First-principles data

[PBEsol] ScAg2Zn (P4mm), neutral Sc-on-Zn antisite, 32-atom cell, from the pure elements: formation energy = 0.35 eV
[HSE06] HfAgGe2 (P4/nmm), (100) surface, 7.7 Å film (remark: doubtful: it includes the strain energy of another functional's geometry): specific surface energy = 1.58 J/m2
[optB88-vdW] tetragonal barium cobalt zinc nitride (Ba2CoZnN) (P4/mmm), Mg at the Co position, 1 out of 6 (remark: doubtful: it includes the strain energy of another functional's geometry): substitution energy E_sub = 0.43 eV
[r²SCAN] Ir3Rh (P4/mmm), neutral Ir-on-Rh antisite, 32-atom cell, Ir-rich: formation energy = -0.04 eV
[SG4] Nb3V4Sn2 (P-3m1): DOS near E_F (about ±0.2 eV) = 1.140 states/eV per atom
[HSE06] cubic Ti-Ru-Rh-Al compound TiRuRhAl (F-43m), Zn at the Al position, 1 out of 8: DOS near E_F (about ±0.4 eV) = 0.177 states/eV per atom
[PBEsol] orthorhombic Cu-In-Sn compound Cu4In3Sn (Pmm2), Hg at the In position (site 2 of 3), 1 out of 12: substitution energy E_sub = 0.34 eV
[HSEsol] orthorhombic Ca-Cu-Zn compound Ca4Cu3Zn (Pmm2), neutral Zn vacancy, supercell size: 32 atoms: DOS near E_F (about ±0.4 eV) = 0.508 states/eV per atom
[HSE06] rhombohedral ordered Mg0.4Cd0.6Se0.2Te0.8 (11-20) (R3m), 9.0 Å thick film: calculated E_g^dir = 2.469 eV
[r²SCAN] hexagonal strontium nickel zinc phosphide (Sr2NiZn2P3) (P6_3/mmc), Cu at the Zn position, 1 out of 12: DOS near E_F (about ±0.4 eV) = 0.370 states/eV per atom
[HSE12s] YFBr2, sheet: E_vac − E_VBM = 8.43 eV
[HSE06] hexagonal scandium telluride (Sc8Te) (P-62m), (10-10) slab, 21.7 Å thick film: calculated band-gap energy = 0.00 eV
[HISS] Cd2SSe (Pmmn), (100) surface, 9.7 Å film (remark: doubtful: it includes the strain energy of another functional's geometry): specific surface energy = 0.69 J/m2
[r²SCAN+D3(BJ)] hexagonal ordered InTe0.5Se0.5 (P6_3mc): directional harmonic mean hole mass ⟨1/m_h*⟩⁻¹ = 0.182 m₀
[r²SCAN] In2Al5As6Sb (Cm), Pb substituting for Al (site 1 of 5), 1 in 10: unit-cell parameter a = 18.30 Å, b = 4.199 Å, lattice constant c = 10.18 Å, average of the 4 shortest interatomic distances from the doping site = 2.792 Å, atomic volume change ΔΩ/Ω_0 = 3.061 %
[SOGGA] HfTi3Al2 (P-3m1), Zr substituting for Ti (14-fold site), 16.7% Zr: DOS near E_F (about ±0.4 eV) = 0.955 states/eV per atom
[r²SCAN] rhombohedral sodium cerium selenide (NaCeSe2) (R-3m), neutral Ce vacancy, supercell size: 28 atoms, reference: pure elements (remark: doubtful: it includes the strain energy of another functional's geometry): formation energy = 6.25 eV
[r²SCAN] trigonal tin telluride (Sn5Te7) (P-3m1), Sb at the Sn position (site 2 of 3), 1 out of 15 (remark: doubtful: it includes the strain energy of another functional's geometry): substitution energy E_sub = 0.31 eV
[HISS] trigonal In4Ga2AsSb5 (P3m1), neutral Sb antisite on the In site (site 1 of 4), supercell size: 36 atoms (remark: doubtful): net spin magnetic moment per cell = 0.497 Bohr magnetons, highest spin moment of any atom = 0.059 Bohr magnetons
[PET-OMat-S (machine-learned potential)] Cd6S5Se (Cm): bulk modulus B = 51 GPa
[r²SCAN+D3(BJ)] orthorhombic Pd-Cu-Zn compound PdCu5Zn6 (Cmmm), neutral Zn vacancy (next to 6 Cu, 2 Pd and 4 Zn), supercell size: 36 atoms: DOS near E_F (about ±0.4 eV) = 0.280 states/eV per atom
[PBEsol] PdAu2Ag5 (Pbam), Ni substituting for Ag (site 1 of 3), 10% Ni: DOS near E_F (about ±0.4 eV) = 0.439 states/eV per atom
[r²SCAN] orthorhombic Co-Pt-Cu compound CoPt2Cu4 (Immm): V/N = 12.7 Å³/atom
[PBEsol] Zr-Au-In compound ZrAuIn, (10-10) thin film, slab thickness of about 12 Å, indexed in the ordered cell, Au atoms nearest the surface replaced with Ag: work function φ = 3.92 eV
[SevenNet-0 (machine-learned potential)] tetragonal Ti-Rh-Ag compound Ti4RhAg (P4/mmm): VRH shear modulus G = 29.41 GPa, VRH-averaged elastic modulus E = 82.09 GPa, c11 = 170.4 GPa, c12 = 118.7 GPa, c13 = 115.6 GPa, c33 = 146.5 GPa
[LDA] rhombohedral perovskite KNbO3, neutral native O interstitial, supercell size: 35 atoms: calculated widest band gap in the vicinity of the Fermi level = 1.873 eV, calculated energy gap between occupied and unoccupied states = 1.873 eV
[r²SCAN] tetragonal La-Sc-Al compound LaSc2Al2 (100) (P4/mbm), 4.3 Å thick film: DOS near E_F (about ±0.2 eV) = 1.430 states/eV per atom
[LDA] BaTaSbO6 (P312): formation energy referenced to the P-31m phases of BaTa2O6 and BaSb2O6 = 36.48 meV/atom
[TM] tetragonal Ta-Mo compound Ta5Mo3 (I4mm), vanadium at the Ta position (site 1 of 4), 1 out of 20: DOS near E_F (about ±0.4 eV) = 0.912 states/eV per atom
[r²SCAN+SOC] LaCu3Ga4 (P4/mmm), neutral Cu vacancy (5-fold site), 32-atom cell: DOS near E_F (about ±0.4 eV) = 0.411 states/eV per atom
[r²SCAN+rVV10] orthorhombic Hf-Zr-Mn-Zn compound Hf5ZrMnZn5 (Imm2) (remark: doubtful: it includes the strain energy of another functional's geometry): formation energy referenced to the Immm phases of Zr6MnZn5 and Hf6MnZn5 = 2.863 meV/atom
[PBEsol] CsRbMgFeH6 (P3m1): bulk modulus B = 22 GPa